First-principles data

ordered Mg₀.₆Hg₀.₄Se (space group I4̄m2, no. 119), (100) surface, film thickness 8.5 Å
functional: HSE06
valence band maximum below the vacuum level: 6.08 eV

SiTe (space group P3̄m1, no. 164), two-dimensional structure, 1L
functional: rVV10
valence band maximum below the vacuum level: 4.06 eV

CSi (space group Cm, no. 8), (010) surface, film thickness 4.4 Å
functional: WC
valence band maximum below the vacuum level: 4.92 eV
observed: CSi (cubic, F-43m): ionisation energy = 7 eV (photoemission threshold)

NiO₄W (space group P2₁/c, no. 14), (010) surface, film thickness 7.0 Å
functional: PBEsol
valence band maximum below the vacuum level: 6.54 eV

RbCl2F (space group P4/mmm), (110) surface, 11.2 Å film
functional: r2SCAN+rVV10
valence band maximum below the vacuum level: 6.36 eV

Ag₂MgSiTe₄ (space group I4̄2m, no. 121), (100) surface, film thickness 6.3 Å
functional: HSE06
remark: doubtful: the cells may differ in a second way, such as a distortion that only some of them made, so their differences needn't come from the stated change
valence band maximum below the vacuum level: 5.86 eV

MgO₃Zn₂ (space group P3̄m1, no. 164), (112̄0) surface, film thickness 6.0 Å
functional: PBEsol
valence band maximum below the vacuum level: 4.97 eV

ordered Cd₀.₇₅Hg₀.₂₅S₀.₅Se₀.₅ (space group R3m, no. 160), (112̄0) surface, film thickness 4.2 Å
functional: HSE06
valence band maximum below the vacuum level: 6.28 eV